DFT results

With r2SCAN+rVV10, we obtain for a 2-atom W cluster on bare GaAs(110) (lowest form found, including any reaction with the surface) (remark: this method missed its lab check; may include a change of the surface itself; an atom lies within the surface; it reacts with the surface, and a lower structure may well be missing) a −E_form per atom of the adsorbed cluster, relative to isolated adatoms (positive = stable) of 0.77 eV.
Calculations on Nb_2 adsorbed on pristine β-Si3N4(0001) (most stable structure located, not reacted with the substrate) with r2SCAN+rVV10 (remark: this method missed its lab check; an atom lies within the surface; rests on an intact structure that is metastable against reacting with the surface; the surface is metastable, as it has a lower form) yield a −E_form per atom of the adsorbed cluster, relative to isolated adatoms (positive = stable) of -0.35 eV and an E_(N−1) + E1 − EN (adsorbed clusters and isolated adatom) of -0.69 eV.
With DFT (PBEsol), we obtain for the Sb_4 cluster on Ru(0001) with a 1/4 ML (2×2) O overlayer in hcp hollow sites (most stable structure located, not reacted with the substrate) (remark: the same calculation in r2SCAN+rVV10 missed its lab check) a −E_form per atom of the adsorbed cluster, relative to isolated adatoms (positive = stable) of -0.23 eV, an E_(N−1) + E1 − EN (adsorbed clusters and isolated adatom) of -0.85 eV and an Eb = (E_slab + n E_atom − E_cluster/slab)/n of 4.16 eV.
Calculations on a 5-atom Ti cluster on Pt(111) (lowest form found, unreacted with the surface) with DFT (PBEsol) (remark: the same calculation in r2SCAN+rVV10 missed its lab check; a larger cell may hold a lower, longer shape) yield a −E_form per atom of the adsorbed cluster, relative to isolated adatoms (positive = stable) of -0.81 eV, an energy per atom relative to the bulk metal of -0.72 eV and an Eb = (E_slab + n E_atom − E_cluster/slab)/n of 6.55 eV.
With r2SCAN+rVV10, we obtain for a 3-atom Ag cluster on bare CoSi2(111), ending in a Si-Co-Si trilayer (lowest form found, unreacted with the surface) (remark: this method missed its lab check) a −E_form per atom of the adsorbed cluster, relative to isolated adatoms (positive = stable) of -0.34 eV, an E_(N−1) + E1 − EN (adsorbed clusters and isolated adatom) of -0.42 eV, an energy per atom relative to the bulk metal of 0.07 eV and an Eb = (E_slab + n E_atom − E_cluster/slab)/n of 3.10 eV.
With DFT (PBEsol), we obtain for a 2-atom Cu cluster on hydroxylated monoclinic HfO2(-111), with 2.3 terminal OH and 2.3 bridging OH per nm² (lowest form found, unreacted with the surface) (remark: the same calculation in r2SCAN+rVV10 missed its lab check) a −E_form per atom of the adsorbed cluster, relative to isolated adatoms (positive = stable) of 1.02 eV and an E_(N−1) + E1 − EN (adsorbed clusters and isolated adatom) of 2.05 eV.
With r2SCAN+rVV10, we obtain for Mn4/Ta(110) (most stable structure located, not reacted with the substrate) (remark: this method missed its lab check) a −E_form per atom of the adsorbed cluster, relative to isolated adatoms (positive = stable) of 0.08 eV, an E_(N−1) + E1 − EN (adsorbed clusters and isolated adatom) of 0.13 eV, an Eb = (E_slab + n E_atom − E_cluster/slab)/n of 3.53 eV and a reaction energy for dissociation into adsorbed fragments of 2 and 2 atoms of 0.25 eV.
With HSE06+D3(BJ)//r2SCAN+rVV10, we obtain for a 6-atom aluminum cluster adsorbed on the α-cristobalite SiO2(101) surface bearing 2.4 trimethylsiloxy and 2.4 OH groups per nm² (most stable structure located, not reacted with the substrate) (remark: the same calculation in r2SCAN+rVV10 missed its lab check; may include a change of the surface itself; an atom lies within the surface; includes the cost of raising sunken adatoms to the surface; rests on an intact structure that is metastable against reacting with the surface) a −E_form per atom of the adsorbed cluster, relative to isolated adatoms (positive = stable) of 1.14 eV.
With DFT (PBEsol), we obtain for a 3-atom Ta cluster on bare RuAl(110) (lowest form found, unreacted with the surface) (remark: the same calculation in r2SCAN+rVV10 missed its lab check) a −E_form per atom of the adsorbed cluster, relative to isolated adatoms (positive = stable) of -0.15 eV, an E_(N−1) + E1 − EN (adsorbed clusters and isolated adatom) of 0.11 eV, an energy per atom relative to the bulk metal of 0.83 eV and an Eb = (E_slab + n E_atom − E_cluster/slab)/n of 8.10 eV.
With DFT (PBEsol), we obtain for a supported Ti_2 cluster on the θ-TaN(0001) surface with a complete NH layer in the next N positions (putative global minimum, including any reaction with the surface) (remark: the same calculation in r2SCAN+rVV10 missed its lab check; it reacts with the surface, and a lower structure may well be missing; an idealized termination) a −E_form per atom of the adsorbed cluster, relative to isolated adatoms (positive = stable) of 0.15 eV and an energy per atom relative to the bulk metal of -1.47 eV.
Calculations on Re_4 cluster adsorbed on a freestanding MoS2 monolayer with a top-side S vacancy concentration of 1/16 (most stable structure located, not reacted with the substrate) with DFT (PBEsol) (remark: the same calculation in r2SCAN+rVV10 missed its lab check; each separated part has a vacancy of its own; rests on an intact structure that is metastable against reacting with the surface) yield a −E_form per atom of the adsorbed cluster, relative to isolated adatoms (positive = stable) of 1.00 eV, an E_(N−1) + E1 − EN (adsorbed clusters and isolated adatom) of 2.63 eV and a reaction energy for dissociation into adsorbed fragments of 2 and 2 atoms of 2.65 eV.
Calculations on a 3-atom Ta cluster on bare Ge(100), with buckled dimers (p(2×2)) (lowest form found, including any reaction with the surface) with rev-vdW-DF2 (remark: the same calculation in r2SCAN+rVV10 missed its lab check; may include a change of the surface itself; an atom lies within the surface; the lowest form lies wholly beneath the top layer; it reacts with the surface, and a lower structure may well be missing) yield a −E_form per atom of the adsorbed cluster, relative to isolated adatoms (positive = stable) of 0.11 eV.
With RPBE, we obtain for Zn_3 on F-terminated TiN(111), F filling every site of the next N layer (most stable structure located, not reacted with the substrate) (remark: the same calculation in r2SCAN+rVV10 missed its lab check; an idealized termination) a −E_form per atom of the adsorbed cluster, relative to isolated adatoms (positive = stable) of 0.01 eV, an E_(N−1) + E1 − EN (adsorbed clusters and isolated adatom) of 0.05 eV, an energy per atom relative to the bulk metal of 0.70 eV and an Eb = (E_slab + n E_atom − E_cluster/slab)/n of 0.04 eV.
Calculations on a 6-atom Re cluster on Mo(110) (lowest form found, unreacted with the surface) with RPBE (remark: the same calculation in r2SCAN+rVV10 missed its lab check) yield a −E_form per atom of the adsorbed cluster, relative to isolated adatoms (positive = stable) of 0.32 eV, an E_(N−1) + E1 − EN (adsorbed clusters and isolated adatom) of 0.56 eV, an energy per atom relative to the bulk metal of 0.85 eV, an Eb = (E_slab + n E_atom − E_cluster/slab)/n of 6.19 eV, a reaction energy for dissociation into adsorbed fragments of 4 and 2 atoms of 0.88 eV and a reaction energy for dissociation into adsorbed fragments of 3 and 3 atoms of 1.04 eV.
With r2SCAN+rVV10, we obtain for Nb3/Ir(111) (most stable structure located, not reacted with the substrate) (remark: this method missed its lab check) a −E_form per atom of the adsorbed cluster, relative to isolated adatoms (positive = stable) of -0.36 eV, an E_(N−1) + E1 − EN (adsorbed clusters and isolated adatom) of -0.53 eV, an energy per atom relative to the bulk metal of 0.03 eV and an Eb = (E_slab + n E_atom − E_cluster/slab)/n of 6.73 eV.
Calculations on the clean TaC(100) surface with an adsorbed Ta_3 cluster (most stable structure located, not reacted with the substrate) with RPBE (remark: the same calculation in r2SCAN+rVV10 missed its lab check; the intact adatom is only metastable; rests on an intact structure that is metastable against reacting with the surface) yield a −E_form per atom of the adsorbed cluster, relative to isolated adatoms (positive = stable) of 1.19 eV and an E_(N−1) + E1 − EN (adsorbed clusters and isolated adatom) of 1.62 eV.
With DFT (PBEsol), we obtain for Sb_3 on bare wz-ZnO(10-10) (most stable structure located, not reacted with the substrate) (remark: the same calculation in r2SCAN+rVV10 missed its lab check) a −E_form per atom of the adsorbed cluster, relative to isolated adatoms (positive = stable) of 0.97 eV, an E_(N−1) + E1 − EN (adsorbed clusters and isolated adatom) of 1.03 eV and an Eb = (E_slab + n E_atom − E_cluster/slab)/n of 2.82 eV.